Compound; System; Method; Remark; Result
pristine α-Al2O3(0001); "C atom (in C8H24N4Ta; bonded to 3 H and N; one of 8 alike) of reacted Ta(NMe2)5 (split into C8H24N4Ta (on Al and O) and C2H6N (on Al)), surface concentration Γ = 0.73 nm⁻²"; r²SCAN+rVV10; other products may be lower; "shortest C-H bond distance 1.09 Å; d_max(C–H) 1.10 Å; d_C-N 1.46 Å; perpendicular height above the outermost heavy atom of the adsorbate-free substrate 3.0 Å"
AlO* → Al* + O* on Mo(111); -; r²SCAN+rVV10//rev-vdW-DF2; "the same calculation in rev-vdW-DF2 missed its lab check; the barrier may be too low, as DFT didn't follow the whole path"; activation energy from the adsorbed reactant 0.89 eV
fully oxygen-covered TiN(111), with the O adatoms extending the N sublattice and a third of them carrying H; "surface O atom (bonded to 3 Ti, and to Al of the adsorbate; level with the adsorbate-free surface's top heavy atom) beside intact adsorbed AlEt3, surface concentration Γ = 1.08 nm⁻²"; r²SCAN ΔSCF on r²SCAN+rVV10 geometries; "its lab check passed, but had no case like this; an idealized termination"; binding energy of the O 1s photoemission line (zero at the Fermi level, calibrated using one measured line) 530.87 eV
CCHCHCHCH(C)O(ads) on Ru(10-11); -; r²SCAN+rVV10//rev-vdW-DF2; the same calculation in rev-vdW-DF2 missed its lab check; formation energy E_f with respect to gaseous CH4, H2O and H2 5.87 eV